First-principles data

We ran PBE+D3(BJ) on cubic ordered CsCd0.5Hg0.5Br3 in Fm-3m, #225 (remark: doubtful: the cell and its end members may not have kept one structure) and found that its E_mix (ref. CsCdBr3 and CsHgBr3, both Pm-3m) is 5.919 meV atom⁻¹.